W₃NbS₄Se₄ [Imm2, orthorhombic] (+1% uniaxial deformation along [001]) was studied in HSEsol, where its calculated band gap equals 0.00 eV.
Within r²SCAN, NiIr₅ [Pm, monoclinic] (under 4 GPa pressure) is found to have an electronic DOS in a window of about ±0.2 eV centered on the Fermi energy of 1.260 states/eV per atom.
NbLuSr₂O₆ [C2/m, monoclinic] was studied in GGA-PBEsol, where its bulk modulus B equals 152 GPa.
BeGa2SiN4 [I-42m] was studied in HSE, where its elastic tensor component C33 equals 346.5 GPa, its elastic tensor component C44 equals 193.1 GPa, its ν_H equals 0.232, its longitudinal sound velocity v_l (polycrystalline) equals 9.030 km/s, its transverse elastic wave velocity in the polycrystal equals 5.332 km/s and its Debye temperature (elastic) equals 822.6 K.
Within SCAN, hcp copper is found to have an electronic DOS in a window of about ±0.2 eV centered on the Fermi energy of 0.313 states/eV per atom and a ⟨v_F⟩ of 9.979 10⁵ m/s.
Within HSE, MgCd2Te3 [Cc] (+1% uniaxial strain along [010], other dimensions held) is found to have a mean NN distance of 2.819 Å, a shortest Cd–neighbor distance in the first coordination shell of 2.847 Å and a maximum first-shell Cd–neighbour separation r_max of 2.856 Å.
AlCu₃Te₄ [I-42m, tetragonal] was studied in PET-OMAD-S (machine-learned potential), where its elastic tensor component C44 equals 12.82 GPa, its ν_H equals 0.424, its longitudinal sound velocity v_l (polycrystalline) equals 3.459 km/s, its transverse elastic wave velocity in the polycrystal equals 1.256 km/s and its Debye temperature (elastic) equals 143.8 K.
Within SevenNet-l3i5 (machine-learned potential), Pd₃Pt₃Lu₂ [Pmmm, orthorhombic] is found to have a softest optical mode frequency at q = 0 (negative if unstable) of 77.37 1/cm.